Relaxed structures from a DFT study of interstitial Na at the threading mixed (a+c) dislocation in GaN (P63mc)

They can include metastable forms and reference structures, such as a clean host or a free molecule. Learned potentials proposed many of the starting structures, and made any amorphous part.

The defect in the dipole's cell (Ga336N336Na, charge -2, net moment 1 μB), relaxed in r2SCAN:
673
Lattice="19.2073 -19.3712 2.4399 18.9034 19.3712 -3.2153 0 0 10.3674" pbc="T T T"
N 13.851 11.926 -1.969
N 21.744 9.21 -1.764
N 17.038 11.961 -1.768
N 23.38 11.989 -1.774
N 20.23 11.97 -1.709
N 15.731 14.809 -1.639
N 18.861 14.752 -1.58
N 21.997 14.756 -1.596
Ga 28.059 7.444 -1.535
Ga 13.746 10.085 -1.44
Ga 26.475 10.158 -1.379
N 20.678 17.537 -1.385
N 17.511 17.569 -1.372
Ga 15.331 7.259 -1.331
Ga 26.627 4.714 -1.185
Ga 24.931 7.421 -1.224
Ga 16.941 10.095 -1.204
Ga 23.33 10.153 -1.171
Ga 15.419 12.928 -1.182
Ga 24.973 12.913 -1.171
Ga 18.572 7.336 -1.119
Ga 21.775 7.385 -1.09
Ga 20.152 10.123 -1.114
Ga 18.637 12.888 -1.054
Ga 21.822 12.902 -1.053
Ga 23.505 4.655 -0.984
Ga 20.335 4.609 -0.935
Ga 17.295 15.684 -0.899
Ga 20.445 15.67 -0.881
Ga 25.413 1.939 -0.793
Ga 32.19 1.217 -0.659
Ga 22.27 1.872 -0.7
Ga 19.121 18.449 -0.665
Ga 35.346 0.952 -0.613
N 32.58 4.773 -0.393
N 7.097 4.648 -0.266
Ga 12.849 0.539 -0.132
Ga 34.171 3.757 -0.133
N 10.372 4.578 -0.089
Ga 9.892 0.845 0.041
N 8.88 7.405 -0.042
Ga 3.59 0.922 0.075
Ga 6.75 0.918 0.057
N 29.569 4.795 0.224
N 10.557 10.212 0.155
Ga 16.777 -3.801 0.288
Ga 5.461 3.703 0.276
Ga 8.669 3.672 0.348
N 12.142 7.31 0.272
N 13.755 4.389 0.446
N 27.998 7.47 0.404
Ga 7.227 6.484 0.464
N 13.777 10.121 0.533
Ga 11.94 3.579 0.58
N 15.357 7.251 0.639
N 26.43 10.182 0.565
N 12.212 -4.776 0.718
N 32.029 -4.677 0.66
Ga 31.198 4.058 0.692
Ga 10.441 6.422 0.672
N 24.906 7.42 0.721
Ga 15.404 -6.594 0.814
N 26.598 4.696 0.757
N 18.585 7.318 0.842
N 16.959 10.097 0.761
N 20.149 10.127 0.843
N 23.306 10.165 0.779
N 15.444 12.938 0.794
N 24.929 12.946 0.777
N 10.662 -7.442 0.876
N 17.126 4.491 0.926
Ga 29.623 6.595 0.854
N 21.772 7.375 0.863
Ga 12.106 9.205 0.943
N 18.632 12.908 0.906
N 21.796 12.927 0.9
Ga 31.483 -6.381 1.047
N 20.353 4.58 1.024
N 23.509 4.636 0.965
Ga 28.04 9.267 1.045
N 33.531 -1.714 1.064
N 28.629 2.012 1.051
Ga 13.691 6.286 1.065
N 17.256 15.725 1.058
N 20.404 15.708 1.072
N 7.58 -7.391 1.237
Ga 13.852 -4.059 1.174
N 25.436 1.91 1.16
Ga 12.293 -6.588 1.325
N 9.249 -4.67 1.269
N 30.29 -0.545 1.266
N 35.37 1.012 1.346
N 32.23 1.31 1.28
N 15.989 1.645 1.332
N 19.139 1.781 1.297
N 22.29 1.845 1.255
Ga 28.203 3.836 1.339
Ga 26.518 6.531 1.278
Ga 15.32 9.141 1.268
Ga 24.904 9.245 1.334
Ga 13.775 11.996 1.257
N 19.089 18.493 1.289
N 27.25 -0.774 1.399
Ga 16.974 6.382 1.426
Ga 18.546 9.183 1.447
Ga 16.997 11.958 1.445
Ga 10.713 -9.246 1.486
N 6.203 -4.61 1.513
Ga 33.32 -3.637 1.484
N 24.159 -0.903 1.501
Ga 20.205 6.444 1.546
Ga 23.383 6.483 1.494
Ga 21.746 9.22 1.468
Ga 20.207 11.967 1.518
Ga 23.378 11.986 1.46
N 29.13 -3.444 1.581
N 11.207 -1.987 1.56
N 21.025 -0.957 1.59
Ga 15.568 3.522 1.565
Ga 25.125 3.753 1.612
Ga 18.798 14.737 1.647
Ga 21.965 14.743 1.636
Ga 15.602 14.771 1.567
N 8.079 -1.849 1.695
N 14.748 -1.368 1.684
N 17.868 -1.052 1.685
Ga 18.798 3.65 1.721
Ga 21.987 3.702 1.722
Ga 9.189 -6.508 1.779
Ga 10.849 -3.825 1.848
N 22.947 -3.706 1.844
N 26.079 -3.657 1.776
N 4.931 -1.83 1.786
Ga 35.162 -0.88 1.793
Ga 32.097 -0.664 1.831
N 12.825 0.571 1.798
Ga 27.093 1.07 1.847
N 34.152 3.847 1.802
Ga 17.475 17.529 1.85
Ga 20.645 17.514 1.842
Ga 23.927 0.96 1.943
Ga 30.322 1.377 1.903
N 19.828 -3.749 1.964
Ga 28.924 -1.655 2.025
N 3.618 0.946 2.03
N 6.774 0.943 2.011
N 9.904 0.885 1.992
Ga 20.774 0.913 2.018
N 23.085 -14.724 2.131
N 21.609 -6.496 2.134
N 24.802 -6.468 2.088
Ga 7.799 -3.708 2.146
Ga 17.645 0.835 2.072
Ga 33.84 1.986 2.107
N 19.912 -14.729 2.194
N 24.84 -11.967 2.25
N 23.272 -9.234 2.229
N 28.071 -6.424 2.22
N 16.751 -3.884 2.223
Ga 25.808 -1.784 2.186
Ga 14.647 0.58 2.235
N 5.486 3.724 2.234
N 21.639 -11.987 2.26
N 20.096 -9.258 2.333
N 26.498 -9.198 2.301
N 18.468 -6.546 2.338
Ga 4.683 -3.69 2.283
Ga 22.661 -1.837 2.282
N 8.698 3.704 2.311
N 16.791 -14.673 2.378
N 18.483 -11.981 2.42
Ga 19.518 -1.884 2.385
Ga 12.875 -1.394 2.396
Ga 9.718 -0.999 2.391
N 7.248 6.496 2.424
Ga 24.588 -4.583 2.539
Ga 27.821 -4.481 2.456
Ga 16.373 -2.038 2.506
Ga 3.381 -0.92 2.521
Ga 6.545 -0.926 2.47
N 11.966 3.599 2.534
N 31.087 3.786 2.506
Ga 19.627 -18.456 2.553
N 16.945 -9.266 2.599
Ga 21.445 -4.628 2.62
N 10.475 6.434 2.639
Ga 21.491 -15.685 2.734
N 15.349 -11.945 2.738
Ga 11.566 1.706 2.721
Ga 8.396 1.826 2.74
Ga 5.23 1.857 2.729
Ga 18.347 -15.69 2.841
Ga 23.238 -7.371 2.787
Ga 26.461 -7.302 2.834
N 15.345 -6.567 2.752
Ga 18.367 -4.691 2.818
Ga 2.062 1.846 2.754
N 29.56 6.545 2.791
Ga 20.074 -12.927 2.935
Ga 23.238 -12.903 2.851
Ga 21.706 -10.156 2.915
Ga 24.89 -10.114 2.893
Ga 20.088 -7.418 2.912
Ga 32.691 4.684 2.85
N 12.139 9.192 2.916
N 13.801 -9.247 2.996
N 31.444 -6.363 3.002
N 13.73 -3.78 2.992
Ga 7.114 4.627 2.955
N 13.748 6.289 3.043
N 27.991 9.243 2.985
Ga 18.561 -10.175 3.099
Ga 28.106 -10.09 3.051
Ga 10.37 4.541 3.123
Ga 16.948 -12.903 3.167
N 12.22 -11.9 3.179
Ga 16.973 -7.45 3.211
Ga 29.728 -7.25 3.218
N 26.463 6.494 3.221
Ga 8.866 7.402 3.173
N 15.366 9.125 3.236
N 13.844 11.968 3.218
N 12.229 -6.53 3.264
Ga 15.316 -4.73 3.309
N 28.108 3.755 3.276
N 24.878 9.231 3.28
Ga 15.426 -10.155 3.432
N 10.656 -9.21 3.427
N 33.297 -3.542 3.424
N 17.005 6.36 3.39
N 23.351 6.456 3.443
N 18.572 9.173 3.406
N 21.745 9.209 3.42
Ga 10.512 10.233 3.365
N 17.047 11.952 3.412
N 23.381 11.989 3.409
N 15.539 3.516 3.515
Ga 29.712 4.743 3.468
N 20.2 6.42 3.502
Ga 12.092 7.304 3.48
N 20.233 11.969 3.474
N 15.74 14.774 3.527
Ga 13.844 -12.817 3.578
N 25.06 3.71 3.557
Ga 28.059 7.445 3.648
N 18.858 14.749 3.603
N 21.996 14.755 3.588
Ga 13.852 -7.454 3.657
N 9.128 -6.465 3.722
N 35.147 -0.827 3.75
N 18.766 3.616 3.68
N 21.94 3.662 3.675
Ga 13.778 4.42 3.675
Ga 13.739 10.107 3.748
N 10.751 -3.741 3.782
N 32.099 -0.624 3.777
N 27.027 1.04 3.802
N 30.274 1.319 3.847
Ga 26.475 10.158 3.805
N 20.678 17.536 3.799
N 17.509 17.563 3.81
Ga 12.283 -10.118 3.854
Ga 31.602 -4.485 3.88
N 23.86 0.915 3.898
Ga 15.328 7.265 3.852
Ga 12.364 -4.732 3.965
N 28.837 -1.627 3.984
N 17.596 0.79 4.021
N 20.717 0.865 3.971
Ga 26.627 4.715 3.999
Ga 24.931 7.421 3.96
Ga 16.944 10.089 3.982
Ga 23.33 10.153 4.013
Ga 15.441 12.898 4.019
Ga 24.974 12.913 4.012
Ga 10.729 -7.423 4.121
N 7.732 -3.657 4.091
N 25.732 -1.83 4.143
N 33.844 2.066 4.059
Ga 17.09 4.544 4.14
Ga 18.572 7.335 4.065
Ga 21.775 7.384 4.094
Ga 20.153 10.121 4.07
Ga 18.642 12.883 4.132
Ga 21.823 12.902 4.131
N 4.63 -3.648 4.233
N 22.592 -1.89 4.235
N 14.608 0.549 4.167
Ga 20.334 4.608 4.249
Ga 23.504 4.655 4.198
N 19.457 -1.942 4.338
Ga 33.5 -1.768 4.292
N 12.821 -1.325 4.33
N 9.66 -0.948 4.35
Ga 28.581 2.076 4.279
Ga 17.301 15.679 4.294
Ga 20.445 15.669 4.304
N 27.679 -4.597 4.416
N 6.49 -0.878 4.425
Ga 25.41 1.942 4.386
N 19.654 -18.422 4.509
Ga 7.605 -7.392 4.478
Ga 9.279 -4.696 4.514
N 24.52 -4.635 4.492
N 16.366 -2.12 4.455
N 3.336 -0.877 4.475
Ga 30.284 -0.563 4.529
Ga 32.184 1.226 4.494
Ga 19.118 1.824 4.523
Ga 22.268 1.871 4.483
Ga 19.122 18.448 4.519
N 21.375 -4.677 4.569
Ga 27.235 -0.743 4.621
Ga 35.345 0.954 4.568
Ga 15.972 1.722 4.555
N 21.511 -15.663 4.688
N 23.2 -7.399 4.742
Ga 24.148 -0.879 4.731
N 11.504 1.788 4.678
N 2.019 1.887 4.708
N 5.189 1.896 4.684
N 8.359 1.872 4.696
N 18.357 -15.654 4.79
N 23.245 -12.892 4.805
N 26.44 -7.346 4.801
N 18.278 -4.753 4.761
Ga 6.193 -4.625 4.75
Ga 29.119 -3.4 4.849
Ga 11.156 -2.075 4.795
Ga 21.011 -0.922 4.818
N 32.584 4.779 4.789
N 20.066 -12.911 4.884
N 21.685 -10.16 4.866
N 24.888 -10.122 4.852
N 20.031 -7.444 4.859
Ga 8.047 -1.882 4.922
Ga 14.723 -1.284 4.922
Ga 17.854 -0.992 4.908
N 7.097 4.648 4.917
N 18.522 -10.176 5.044
N 28.13 -10.1 5.019
Ga 26.09 -3.629 5.013
Ga 4.9 -1.851 5.015
Ga 34.172 3.758 5.048
N 16.921 -12.877 5.108
Ga 22.939 -3.677 5.074
Ga 12.849 0.539 5.052
N 10.371 4.578 5.095
N 8.879 7.405 5.141
N 16.898 -7.482 5.153
N 29.762 -7.262 5.194
N 15.19 -4.823 5.245
Ga 19.822 -3.711 5.199
Ga 9.892 0.845 5.224
Ga 6.75 0.917 5.24
Ga 18.101 -17.52 5.259
Ga 24.79 -6.426 5.312
Ga 3.59 0.922 5.259
N 10.553 10.211 5.339
Ga 19.963 -14.765 5.428
Ga 23.119 -14.748 5.36
N 15.37 -10.168 5.372
Ga 21.613 -6.466 5.365
Ga 28.033 -6.352 5.445
N 29.566 4.802 5.406
N 13.784 -12.841 5.517
Ga 21.671 -11.995 5.493
Ga 24.851 -11.968 5.475
Ga 23.282 -9.215 5.458
Ga 26.487 -9.174 5.522
Ga 16.776 -3.801 5.472
Ga 5.461 3.703 5.46
Ga 8.669 3.672 5.532
N 12.141 7.31 5.455
Ga 16.864 -14.727 5.617
Ga 20.125 -9.247 5.569
N 13.774 -7.488 5.596
Ga 18.492 -6.517 5.578
N 13.754 4.389 5.629
Ga 7.227 6.483 5.647
N 27.997 7.472 5.588
Ga 18.536 -12 5.659
N 13.776 10.121 5.713
N 26.429 10.183 5.749
N 12.22 -10.142 5.793
Ga 16.995 -9.276 5.841
N 31.9 -4.56 5.755
Ga 11.94 3.579 5.763
N 15.357 7.251 5.822
N 12.212 -4.776 5.902
Ga 31.199 4.075 5.87
N 26.596 4.699 5.94
Ga 10.44 6.422 5.856
N 24.905 7.422 5.905
N 16.958 10.099 5.946
Ga 15.418 -11.98 5.979
Ga 15.404 -6.594 5.998
Ga 29.622 6.6 6.039
N 18.584 7.319 6.026
N 21.77 7.377 6.046
N 20.148 10.128 6.026
N 23.306 10.166 5.963
N 15.441 12.941 5.985
N 24.928 12.947 5.961
N 10.662 -7.442 6.059
N 17.124 4.492 6.109
N 23.504 4.641 6.148
Ga 12.107 9.204 6.125
N 18.63 12.908 6.09
N 21.795 12.927 6.084
Ga 13.859 -9.278 6.24
Ga 31.459 -6.334 6.199
N 28.626 2.014 6.233
N 20.351 4.581 6.207
Ga 13.69 6.286 6.249
Ga 28.04 9.269 6.229
N 17.241 15.722 6.243
N 33.527 -1.717 6.255
N 25.419 1.927 6.339
N 20.399 15.707 6.256
Ga 12.29 -11.941 6.422
N 7.58 -7.391 6.42
Ga 13.852 -4.059 6.358
N 32.229 1.343 6.446
N 22.284 1.848 6.438
Ga 15.318 9.143 6.45
Ga 13.758 12.007 6.436
Ga 12.293 -6.588 6.508
N 9.249 -4.67 6.453
N 30.304 -0.577 6.47
N 35.367 1.012 6.53
N 15.988 1.645 6.516
N 19.136 1.782 6.48
Ga 28.205 3.843 6.521
Ga 26.518 6.534 6.461
Ga 24.904 9.246 6.518
N 19.087 18.492 6.472
Ga 33.395 -3.675 6.627
N 27.18 -0.717 6.558
Ga 16.973 6.383 6.609
Ga 18.545 9.185 6.631
Ga 16.992 11.963 6.637
Ga 23.378 11.987 6.644
Ga 10.713 -9.246 6.669
N 6.203 -4.611 6.696
N 28.904 -3.325 6.703
N 11.207 -1.987 6.744
N 24.139 -0.897 6.682
Ga 15.568 3.522 6.749
Ga 20.204 6.445 6.73
Ga 23.38 6.487 6.678
Ga 21.745 9.221 6.652
Ga 20.205 11.968 6.703
N 21.017 -0.956 6.773
Ga 25.118 3.765 6.797
Ga 18.789 14.738 6.833
Ga 21.962 14.744 6.82
Ga 15.563 14.783 6.779
N 8.079 -1.849 6.878
N 14.746 -1.368 6.867
N 17.865 -1.052 6.868
Ga 18.797 3.65 6.905
Ga 21.984 3.704 6.906
Ga 9.189 -6.508 6.963
Ga 10.849 -3.825 7.032
N 22.931 -3.704 7.026
N 26.038 -3.65 6.963
N 4.931 -1.83 6.97
Ga 35.171 -0.88 6.981
Ga 32.153 -0.553 7.008
N 12.825 0.57 6.981
Ga 27.067 1.112 7.039
N 34.153 3.854 6.986
Ga 17.473 17.526 7.036
Ga 20.644 17.513 7.026
N 19.822 -3.748 7.147
Ga 23.919 0.967 7.127
Ga 30.319 1.404 7.092
N 18.061 -17.467 7.214
Na 30.975 -3.015 7.198
Ga 28.787 -1.537 7.229
N 3.617 0.945 7.214
N 6.774 0.943 7.195
N 9.903 0.884 7.175
Ga 20.77 0.915 7.202
N 23.085 -14.724 7.315
N 21.607 -6.496 7.318
N 24.796 -6.467 7.272
Ga 7.799 -3.708 7.33
Ga 17.643 0.835 7.256
Ga 33.849 2 7.296
N 19.912 -14.729 7.378
N 21.639 -11.987 7.444
N 24.841 -11.966 7.434
N 23.271 -9.234 7.413
N 28.063 -6.395 7.409
N 16.749 -3.884 7.407
Ga 25.774 -1.775 7.371
Ga 14.647 0.58 7.418
N 5.486 3.724 7.418
N 20.095 -9.258 7.516
N 26.499 -9.194 7.485
N 18.467 -6.546 7.522
Ga 4.682 -3.69 7.467
Ga 22.649 -1.836 7.467
N 8.697 3.703 7.494
N 16.791 -14.673 7.561
N 18.483 -11.981 7.604
Ga 19.513 -1.883 7.569
Ga 12.875 -1.394 7.58
Ga 9.718 -1 7.575
N 7.248 6.495 7.608
Ga 19.627 -18.456 7.736
Ga 24.564 -4.584 7.729
Ga 27.772 -4.463 7.682
Ga 16.371 -2.039 7.69
Ga 3.381 -0.92 7.705
Ga 6.545 -0.926 7.654
N 11.965 3.598 7.717
N 31.083 3.784 7.681
N 16.946 -9.265 7.783
Ga 21.437 -4.628 7.805
N 10.474 6.431 7.822
Ga 21.491 -15.685 7.918
N 15.35 -11.943 7.922
N 15.344 -6.567 7.936
Ga 11.565 1.705 7.904
Ga 2.061 1.846 7.938
Ga 8.396 1.825 7.923
Ga 5.229 1.857 7.913
Ga 18.347 -15.689 8.024
Ga 23.238 -12.903 8.035
Ga 23.235 -7.373 7.972
Ga 26.46 -7.298 8.018
Ga 18.364 -4.691 8.003
Ga 32.688 4.682 8.036
N 29.56 6.544 7.975
Ga 20.074 -12.927 8.119
Ga 21.706 -10.157 8.099
Ga 24.891 -10.112 8.077
Ga 20.086 -7.419 8.096
Ga 7.114 4.626 8.139
N 12.139 9.181 8.099
Ga 28.105 -10.089 8.236
N 13.801 -9.246 8.18
N 31.45 -6.357 8.151
N 13.729 -3.78 8.176
N 13.749 6.285 8.227
N 27.991 9.243 8.169
Ga 18.561 -10.175 8.283
Ga 10.369 4.54 8.306
Ga 16.949 -12.903 8.35
N 12.221 -11.899 8.363
Ga 16.973 -7.45 8.395
Ga 29.751 -7.246 8.397
N 12.229 -6.53 8.448
N 26.463 6.493 8.404
Ga 8.866 7.401 8.357
N 15.373 9.113 8.418
Ga 15.315 -4.73 8.494
N 28.108 3.755 8.457
N 24.878 9.231 8.463
Ga 10.515 10.23 8.545
Ga 15.427 -10.154 8.616
N 10.656 -9.209 8.61
N 33.253 -3.552 8.582
N 17.008 6.356 8.574
N 23.351 6.456 8.627
N 18.57 9.175 8.591
N 15.54 3.515 8.7
N 25.06 3.71 8.742
Ga 29.712 4.741 8.655
N 20.2 6.42 8.686
Ga 12.091 7.299 8.663
Ga 13.847 -12.813 8.763
Ga 13.851 -7.454 8.841
N 9.128 -6.465 8.905
N 35.147 -0.829 8.934
N 32.104 -0.621 8.949
N 18.768 3.615 8.864
N 21.94 3.663 8.859
Ga 13.778 4.417 8.859
Ga 12.283 -10.116 9.037
N 10.75 -3.74 8.966
N 27.028 1.038 8.993
N 30.281 1.33 9.029
Ga 12.363 -4.732 9.149
N 23.861 0.917 9.082
N 28.838 -1.628 9.172
N 17.596 0.79 9.205
N 20.718 0.865 9.155
N 33.843 2.064 9.245
Ga 10.729 -7.423 9.305
Ga 31.529 -4.473 9.262
N 7.731 -3.657 9.274
N 25.736 -1.823 9.327
Ga 17.092 4.542 9.324
N 4.629 -3.648 9.417
N 22.595 -1.888 9.42
N 14.608 0.548 9.351
N 19.458 -1.941 9.523
Ga 33.499 -1.777 9.471
N 12.821 -1.325 9.514
N 9.66 -0.948 9.534
Ga 28.582 2.073 9.468
N 27.713 -4.564 9.638
N 16.366 -2.12 9.639
N 6.49 -0.878 9.609
N 19.652 -18.424 9.692
Ga 7.604 -7.391 9.662
Ga 9.278 -4.696 9.698
N 24.529 -4.63 9.681
N 3.335 -0.878 9.658
Ga 30.276 -0.555 9.704
Ga 15.973 1.721 9.739
Ga 19.12 1.823 9.707
N 21.379 -4.676 9.754
Ga 27.252 -0.76 9.83
N 21.511 -15.663 9.872
N 23.203 -7.397 9.927
N 18.28 -4.753 9.945
Ga 6.191 -4.625 9.934
Ga 24.153 -0.878 9.917
N 11.504 1.788 9.861
N 2.019 1.887 9.891
N 5.189 1.896 9.868
N 8.359 1.872 9.88
N 18.356 -15.654 9.974
N 23.245 -12.891 9.989
N 24.89 -10.121 10.035
N 20.033 -7.443 10.043
N 26.445 -7.344 9.983
Ga 29.315 -3.483 10.034
Ga 11.155 -2.075 9.978
Ga 21.013 -0.922 10.003
N 20.067 -12.911 10.068
N 21.686 -10.159 10.05
Ga 8.047 -1.882 10.106
Ga 14.724 -1.284 10.107
Ga 17.855 -0.992 10.092
N 18.522 -10.175 10.228
N 28.13 -10.102 10.204
Ga 26.114 -3.625 10.193
Ga 4.9 -1.851 10.199
N 16.922 -12.876 10.292
N 16.899 -7.482 10.337
Ga 22.945 -3.676 10.259
Ga 18.102 -17.52 10.443
N 29.775 -7.269 10.374
N 15.191 -4.823 10.429
Ga 19.824 -3.711 10.383
Ga 23.119 -14.748 10.544
Ga 21.615 -6.465 10.549
Ga 24.796 -6.423 10.495
Ga 19.963 -14.764 10.612
N 15.37 -10.168 10.556
Ga 23.283 -9.214 10.642
Ga 28.047 -6.35 10.619
N 13.783 -12.843 10.702
Ga 21.671 -11.994 10.677
Ga 24.852 -11.967 10.659
Ga 26.489 -9.172 10.706
Ga 16.866 -14.724 10.801
Ga 18.537 -11.999 10.843
Ga 20.126 -9.246 10.753
N 13.774 -7.488 10.78
Ga 18.493 -6.516 10.762
N 12.22 -10.142 10.976
Ga 16.996 -9.276 11.025
Ga 15.418 -11.981 11.164
Ga 13.859 -9.278 11.424
Ga 12.289 -11.941 11.606
N 18.062 -17.467 12.397
